Calculated properties

crystal; symmetry; case; functional; maximum power factor per unit relaxation time (PF/τ) at 300 K [×10¹⁰ W/(m K² s)]; maximum power factor per unit relaxation time (PF/τ) at 600 K [×10¹⁰ W/(m K² s)]; maximum power factor per unit relaxation time (PF/τ) at 900 K [×10¹⁰ W/(m K² s)]
Ba2Nb2O7; Cmc21; holes; r²SCAN + spin-orbit coupling; 15; 21; 24
InGeO3; C2/c; holes; r²SCAN + spin-orbit coupling; 9.2; 15; 18